Calculated properties

the reaction AlH2(EtCp)* → AlH2* + (EtCp)* on Al-terminated NiAl(100) / optB88-vdW//rev-vdW-DF2 (remark: the same calculation in rev-vdW-DF2 missed its lab check; an adsorbate's ring lies on the surface, and has nearly left its metal; the barrier may be far too high, as the top wasn't joined to the reactant; no saddle, as the path falls straight to the products) / E_max(proposed path) − E(adsorbed reactant): 0.32 eV
tetragonal (P42/nmc) ZrO2 with Al on 12.5% of the cation sites and compensating vacancies on 3.12% of the O sites, with the dopants filling adjacent cation planes in turn, normal to the polar phase's b axis, stress-free, Zr28Al4O62 cell / HSE06 on r2SCAN+rVV10 geometries (remark: not checked against measurements) / calculated band gap (counting any defect levels): 5.52 eV
vacancy on the Ga site near the interface of HfO2 and GaAs (110), 7.1 Å into GaAs from interface 2, lower (110) face of GaAs against HfO2, site bonded to 4 As / HSE06 hybrid DFT (remark: one site in one model) / total spin magnetisation in charge state -1: 2 Bohr magnetons / d_min(As–As) across the vacancy, q = -1: 3.58 Å / Hirshfeld spin on the main spin-bearing atom, As, q = -1: 0.53 Bohr magnetons
clean Ir(111) surface, O atom (bonded to 3 Ir of the surface) of the adsorbed product of the step OH* → O* + H* (earlier: OH is adsorbed alone), areal coverage of 0.98 per square nanometer / RPBE ΔSCF on r2SCAN+rVV10 geometries (remark: the product may have lower forms) / BE(O 1s) relative to the Fermi edge with single-line experimental calibration: 530.28 eV
wurtzite CdSe [P6_3mc, no. 186], Pd interstitial / DD-RSH-CAM / dNN(Pd–Se) at q = +2: 2.75 Å / dNN(Pd–Se) at q = +1: 2.51 Å / dNN(Pd–Se) at q = 0: 2.58 Å
gas-phase Rh(hfac)(CO)2 + CH3OH oxidative addition yielding RhH(CH3O)(hfac)(CO)2, hfac: hexafluoroacetylacetonate / transition-state theory with Eckart tunneling on PBE0-D3(BJ)//ωB97X-D3(BJ) (remark: the same calculation in ωB97M-V missed its lab check on rates; may be far slower at low pressure) / log10 of the high-pressure-limit rate constant (cm³ molecule⁻¹ s⁻¹) at 100 °C: -38.5 / log10 of the high-pressure-limit rate constant (cm³ molecule⁻¹ s⁻¹) at 200 °C: -33.5 / log10 of the high-pressure-limit rate constant (cm³ molecule⁻¹ s⁻¹) at 300 °C: -30.1 / log10 of the high-pressure-limit rate constant (cm³ molecule⁻¹ s⁻¹) at 400 °C: -27.7
amorphous In-Ga-Zn oxide (In:Ga:Zn = 2:1:2), Ga atom (bonded to 5 O; 3.40 Å from the defect) at interstitial H (charge -1; as H on metal; nearest metals Zn at 1.7 Å, Ga at 2.0 Å, Zn at 2.0 Å, Ga at 3.1 Å and Zn at 3.2 Å) / r2SCAN meta-GGA (remark: not checked against measurements; a learned potential made the glass; usually not the lowest form at this charge; without the cell's charged background, about 0.2 eV higher per unit of positive charge; with the core hole its sign may differ) / Ga 1s binding energy shift in the initial-state approximation, relative to the Ga mean in the pristine film: -0.02 eV / initial-state Ga 1s core-level shift (CLS) from the same atom's binding energy in the pristine structure: 0.01 eV
unsupported (001) nanosheet comprising 6 cationic layers of orthorhombic Pca21-ZrO2, c as the polar axis, (1×2) cell, adsorbates: 2 OH⁻ (positive face) and 2 H⁺ (negative face), defects per 53 Å² cell: 1 Zn_Zr and 1 V_O, dopant site: outermost cation layer at the positive polar face / r2SCAN on r2SCAN+rVV10 geometries (remark: not checked against measurements; the doped film is only metastable; sensitive to the arrangement of H) / Δ[E_vac(+P face) − E_vac(−P face)] on doping: 0.69 eV
monoclinic HfO2, pair made of a Ba-on-Hf substitution and a Ta-on-Hf substitution, spin-polarized, total moment 1 μB at charge state 0 and 0 μB at charge state -1, not the lowest-energy structure but a metastable one at charge state -1 / HISS (remark: one charge is never the lowest (negative U); such values missed their lab check) / structural relaxation energy of the q = 0 state from the atomic positions of the q = -1 state: 1.40 eV / S (q = 0, from the q = -1 geometry): 54 / effective phonon energy ħΩ in charge state 0, along the 0/-1 configuration coordinate: 22 meV / structural relaxation energy of the q = -1 state from the atomic positions of the q = 0 state: 1.78 eV / S (q = -1, from the q = 0 geometry): 69 / effective phonon energy ħΩ in charge state -1, along the 0/-1 configuration coordinate: 23 meV
cubic Cu [Fm-3m, no. 225], germanium atoms randomly occupying copper lattice sites, concentration of 5.8 per 100 host sites / GGA-PBEsol / N(EF): 0.29 states/(eV atom)
rutile GeO2 [P42/mnm], Au on Ge's site, charge 0, spin 1/2, about C2h symmetry, nucleus: Au with 6 O at 1.96 to 2.10 Å, part of the defect and with the most spin / DD-PBE0 on HSE06 geometries (remark: transition-metal guests' couplings missed their lab check; the orbital term is left out, and may be large) / isotropic HFCC of gold-197: -120 MHz / ¹⁹⁷Au hyperfine anisotropy parameter (A∥ − a_iso)/2: 19.9 MHz
gas-phase protolysis Rh(EtCp)(chd) + HCOOH → Rh(HCOO)(chd) + EtCpH, EtCpH: 1-ethylcyclopentadiene, chd: 1,3-cyclohexadiene / PBE0-D3(BJ)//ωB97X-D3(BJ) (remark: the same calculation in ωB97M-V missed its lab check on activation energies) / H(TS) − H(separated reactants) at 298 K on the singlet (S = 0) surface: 105.6 kJ mol⁻¹
2H-MoSe2 (space group P63/mmc) with Zr replacing 4.17% of the Mo atoms (6.7×10²⁰ cm⁻³), ordered uncharged dopants in a bulk layered crystal, r2SCAN+rVV10-optimized lattice of the undoped material, spin-orbit effects ignored / r2SCAN on r2SCAN+rVV10 geometries (remark: not checked against measurements) / energy of the conduction valley at 0.25 of the way from K to H relative to the band edge in the undoped host: 0.179 eV / Δ(E_valley − E_CBM) on doping for the conduction valley at fraction 0.25 from K toward H: 0.012 eV / energy separation of the K valence valley below the VBM in the pristine host: 0.323 eV / doping-induced change in the depth of the K valence valley below the VBM: -0.079 eV
diffusion of the pair of substitutional S and a vacancy on Ni sites along the (111) twin boundary in MnP-type NiSi / r2SCAN meta-GGA (remark: not checked against measurements) / E_segr vs the same defect in bulk NiSi (<0 = bound): -1.22 eV
β-Ga2O3 [C2/m], Hf on Ga's site next to interstitial O, charge -1, on the Ga site with 6 O at 1.94 to 2.07 Å / r2SCAN meta-GGA (remark: such values missed their lab check, which had only other elements) / Ga 2p ΔBE (initial state, defective minus perfect crystal, 2-atom average at 2.3 Å from the defect center): -0.95 eV / initial-state Ga 2p core-level binding energy shift relative to the pristine crystal for an atom 2.9 Å from the defect center: -0.20 eV / initial-state Ga 2p core-level binding energy shift relative to the pristine crystal for an atom 3.5 Å from the defect center: -0.58 eV / initial-state Ga 2p core-level binding energy shift relative to the pristine crystal for an atom 3.9 Å from the defect center: -0.28 eV
a single Re adatom on Ni(100) / RPBE (remark: the adatom is metastable, as it's lower once it enters or rearranges the surface) / shortest distance to an Ni atom at the most stable adsorption site: 2.31 Å / height above the topmost atom of the clean surface at the most stable adsorption site: 1.48 Å / net Bader charge at the lowest-energy adsorption site: 0.08 e / abs(μ_spin) on the adatom (Hirshfeld, lowest site): 1.09 Bohr magnetons
wet-etch step in which aqueous F⁻ breaks the Si-N bond of the SiCN cluster model SiF3-NHSi(CH3)3, 3 extra explicit H2O, [etchant] = 1 M, associative pathway / LC-ωPBE-D3(BJ)/SMD//B3LYP-D4 (remark: this method missed its lab check) / ΔG(separated reactants → reactant complex) at 25 °C: 27.7 kJ mol⁻¹ / Gibbs energy of activation Δ‡G for TS1 measured from the isolated reactants (formation of the Si-F bond, 25 °C): 27.8 kJ mol⁻¹ / G(first intermediate, adduct) − G(separated reactants) at 25 °C: -10.5 kJ mol⁻¹ / Gibbs energy at 25 °C of the second transition state, where the silicon–oxygen bond forms, referenced to infinitely separated reactants: 31.0 kJ mol⁻¹ / G_rel of intermediate 2 (adduct, 25 °C, reference: reactants at infinite separation): 28.2 kJ mol⁻¹ / G_rel of the 3rd TS (2 H transfers, T = 25 °C, separated reactants as reference): 31.6 kJ mol⁻¹
CoCl2(10-14) with one added CoCl2 unit, reaction Co* + 2 Cl* + PEt3(g) → CoCl2(PEt3)(g) at the added Co atom (originally bonded to 4 Cl), 1.49 nm² cell / HSE06-D3(BJ)//r2SCAN+rVV10 (remark: not checked against measurements; another spin state is close in energy) / net reaction energy per atom removed: -0.15 eV
a-InGaO (In:Ga = 1:1), O atom (bonded to 2 In and 1 Ga at 1.83 to 2.21 Å), quenched, defect-free, sample ID 8 / r2SCAN with semicore states (remark: such values missed their lab check; a learned potential made the glass) / C_Q(¹⁷O): 4.48 MHz
gaseous Rh(iPr-amd)(CO)2, name: dicarbonyl(N,N'-diisopropylacetamidinato)rhodium / G0W0@ωB97X-D3(BJ)//ωB97X-D3(BJ) (remark: not checked against measurements) / binding energy of occupied level 31 counted down from the HOMO, degenerate levels counted once: 34.5 eV
AlN, pair made of a Zr-on-Al substitution and a N monovacancy, charge 0, spin 1, about Cs symmetry, nucleus: N with 4 Al at 1.87 to 1.91 Å, 3.56 Å from the atom with the most spin, mean of 2 alike / PBEsol on HSE06 geometries / isotropic part of the nitrogen-14 hyperfine tensor: 8.15 MHz / dipolar hyperfine coupling T of ¹⁴N (A∥ = A_iso + 2T): 1.36 MHz / N↑ − N↓ in the atom's Voronoi cell: 0.060 electrons
AsGa, pair made of an O-on-As substitution and a Sn-on-Ga substitution, charge +1, spin 1/2, about C3v symmetry, nucleus: Ga with 4 As at 2.45 to 2.46 Å, 8.11 Å from the atom with the most spin, mean of 3 alike / PBEsol on HSE06 geometries (remark: this charge is never the stable one) / N↑ − N↓ in the atom's Voronoi cell: 0.006 electrons
reaction 5 Mo(N(CH3)2)4(g) + 3 SiH4(g) → Mo5Si3(s) + 16 HN(CH3)2(g) + 4 CH3NCH2(g) / RPBE//rev-vdW-DF2 (remark: this method missed its lab check, putting depositions too far uphill) / electronic energy of reaction: -9.40 eV / reaction free energy at 200 °C with each gas at 1 bar: -17.58 eV / reaction free energy at 300 °C with each gas at 1 bar: -19.40 eV / reaction free energy at 400 °C with each gas at 1 bar: -21.20 eV
GaSb (F-43m) with Be on 1.56% of the Ga sites (2.7×10²⁰ cm⁻³), periodic array of neutral dopants, at the undoped r2SCAN+rVV10 lattice, no spin-orbit coupling / TASK on r2SCAN geometries (remark: not checked against measurements) / energy of the L valley above the CBM (undoped): 0.217 eV / L-valley energy relative to the conduction band edge (doped minus undoped): -0.013 eV / energy of the Δ valley (0.81 of the way from Γ to X) above the conduction band minimum in the undoped host: 0.670 eV / energy shift upon doping of the conduction valley at 0.81 of the Γ–X distance, measured from the band edge: -0.017 eV
reaction Al(N(CH3)2)(Cp)* → Al(Cp)* + N(CH3)2* on Al/Cu-terminated η2-CuAl(001) (axes b < c < a) / RPBE//rev-vdW-DF2 (remark: no saddle was found on the path) / E_max(proposed path) − E(adsorbed reactant): 0.53 eV
reaction Ru(acac)2(CO)2* → Ru(acac)(CO)2* + acac* on Ru(10-15) precovered with 8.9 H per nm², 1.69 nm² cell, acac: acetylacetonate / RPBE//rev-vdW-DF2 (remark: the barrier may be too high, as the path starts above the reactants' lowest state; the clean surface was searched harder than the layer; DFT didn't follow the whole path; it binds differently on the clean surface; the clean surface's value is doubtful) / TS energy shift, covered minus clean surface, gas-referenced: 1.83 eV
A-type La2O3, pair made of a Hf-on-La substitution and an O monovacancy, charge +3, on the O site with 4 La at 2.37 to 2.45 Å, atom: Hf with 6 O at 2.12 to 2.16 Å, part of the defect / r2SCAN ΔSCF (remark: such values missed their lab check, which had only other elements; the frozen core may make Hf's shifts 10 to 20% too large) / Hf 4f XPS chemical shift vs. Hf on the La site (q = +1): 0.07 eV / Hf 4f initial-state CLS vs. Hf_La (q = +1): 0.06 eV / final-state contribution to the Hf 4f core-level shift relative to Hf on the La site in charge state +1: 0.01 eV
a-GaZnO (Ga:Zn = 1:2), mean spectrum of 8 random O atoms, no defects, quench #1, broadening = 1 eV, energy calibrated to expt. ZnO peak / r2SCAN with a full core hole (remark: such values missed their lab check; a learned potential made the glass) / onset energy of the oxygen K-edge NEXAFS spectrum at the 0.25 Mb level: 532.51 eV / center of mass of the O K-edge XAS spectrum between 528 and 548 eV: 538.68 eV / E_peak of the O K-edge absorption (single peak): 534.7 eV
α-Al2O3 [R-3c], C on Al's site next to Ca on Al's site, charge -3, spin 1/2, about C1 symmetry, nucleus: Al with 6 O at 1.81 to 2.04 Å, 2.78 Å from the atom with the most spin / r2SCAN on HSE06 geometries (remark: the isotropic part lacks core polarization) / ²⁷Al isotropic hyperfine coupling constant: 42.2 MHz / axial part b of the aluminum-27 hyperfine interaction (A∥ = A_iso + 2b): 2.95 MHz
cubic Mo [Im-3m, no. 229], decohesion at a (100) layer of hafnium atoms substituting for molybdenum, Γ_Hf = 2.52 nm⁻² (1 per 4 primitive 2D cells), cell charge q = 0, cleaved between atomic planes spaced by 1.58 Å / r2SCAN meta-GGA (remark: r2SCAN probably overstates the clean faces' magnetism) / decohesion stress at 2.2 Å opening without atomic relaxation: 12.4 GPa
Si0.5Ge0.5(100)-(2×1), with one Cl on each dimer atom, etch step (*Ge)(*Si)GeCl2 + Cl(g) → (*Ge)GeCl3 + *Si• (Cl• breaking the Ge-Si back bond, from the Ge side; once the site has reacted with 1 Cl2), at a site where one Ge atom starts bonded to Cl at 2.18, Cl at 2.27, Si at 2.44, Ge at 2.53 Å, 1.22 nm² cell / r2SCAN+rVV10 (remark: not checked against measurements; includes the strain of a crowded layer; one random arrangement of the alloy; the path was followed in a higher electronic state; without the halogen atom's spin-orbit coupling) / ΔE_rxn (separated reactants → product): -2.24 eV
GaN, pair made of a P-on-N substitution and the Be interstitial, charge +2, Cs symmetry, local vibrational mode: the 5th highest of 6, in a phonon gap / r2SCAN meta-GGA / kinetic energy distribution (KED) fraction for the most strongly contributing of 3 N atoms located 1.70 Å from the defect Be: 0.33 / proportion of the vibrational mode's kinetic energy carried by an N neighbour 1.70 Å away from the Be of the defect (2nd greatest share of 3 such neighbours): 0.31 / KE(defect Be)/KE(mode): 0.15 / kinetic energy fraction of the mode localized on the larger contributor of the 2 Ga neighbors at 2.30 Å from the defect Be: 0.05 / squared amplitude of the normalised mass-weighted eigenvector on a Ga atom 2.30 Å from the defect Be, smaller of 2 such values: 0.04 / fractional contribution to the mode's kinetic energy from the 3rd largest contributor of 3 nitrogen atoms 1.70 Å from the defect's beryllium: 0.02